DFT results

Task: estimate the PBE0 result for As2 Ga1 In6 P1 Sb4 [Cm, No. 8] (remark: doubtful: it includes the strain energy of another functional's geometry).
Answer: energy of mixing from In6GaAs3Sb4 and In6GaP3Sb4 in the Cm structure -1.503 meV/atom